HgZn₂SeTe₂ (P3m1) by PET-OMat-S (machine-learned potential) -> lowest optical-branch frequency at the BZ center (negative for an imaginary mode) 12.60 cm⁻¹
MgZnO2 (Pmc21), +1% uniaxial strain along [100] by PET-OMat-S+D3(BJ) (machine-learned potential) -> lowest optical-branch frequency at the BZ center (negative for an imaginary mode) 98.55 cm⁻¹
Nb2F (Fmmm) by PBEsol -> lowest optical-branch frequency at the BZ center (negative for an imaginary mode) 123.0 cm⁻¹
argutite (GeO₂), +2% strain applied along the [001] axis by LDA -> lowest optical-branch frequency at the BZ center (negative for an imaginary mode) 152.7 cm⁻¹
t-Te, (101̄0) biaxial strain, ε = -0.75% by PBEsol -> lowest optical-branch frequency at the BZ center (negative for an imaginary mode) 78.56 cm⁻¹
MoCoAl₄ (R3̄m) by PET-OMat-S (machine-learned potential) (remark: doubtful: it relaxed to a cell whose proportions differ from the given one's by over 8%) -> lowest optical-branch frequency at the BZ center (negative for an imaginary mode) 164.2 cm⁻¹
LiBr₂F (P4/mmm) by WC -> lowest optical-branch frequency at the BZ center (negative for an imaginary mode) -188.2 cm⁻¹
TaNbN₂ (P6̄m2) by PET-OMat-S (machine-learned potential) -> lowest optical-branch frequency at the BZ center (negative for an imaginary mode) 169.4 cm⁻¹
Na4Br3Cl (Pm-3m), on the lattice of Ag4Br3Cl by PBE -> lowest optical-branch frequency at the BZ center (negative for an imaginary mode) 55.92 cm⁻¹
TaVN₂ (P6̄m2), (0001) biaxial strain, ε = -2% by r²SCAN -> lowest optical-branch frequency at the BZ center (negative for an imaginary mode) 232.2 cm⁻¹
GeSi3 (Fmm2) by PBEsol -> lowest optical-branch frequency at the BZ center (negative for an imaginary mode) 113.1 cm⁻¹
SnGeSi2O8 (Pm) by SevenNet-l3i5 (machine-learned potential) -> lowest optical-branch frequency at the BZ center (negative for an imaginary mode) 147.7 cm⁻¹
Mg₃Ag₂S₄ (P4̄3m) by PBE+D3(BJ) -> lowest optical-branch frequency at the BZ center (negative for an imaginary mode) 56.79 cm⁻¹
cubic LaAlO₃ (Pm3̄m) by PET-OMat-S (machine-learned potential) -> lowest optical-branch frequency at the BZ center (negative for an imaginary mode) 134.6 cm⁻¹
GaBN₂ (R3m), under an applied pressure of 10 GPa by PET-OMat-S (machine-learned potential) -> lowest optical-branch frequency at the BZ center (negative for an imaginary mode) 261.5 cm⁻¹
MgPbN₂ (P3m1), under an applied pressure of 12 GPa by SCAN -> lowest optical-branch frequency at the BZ center (negative for an imaginary mode) 96.46 cm⁻¹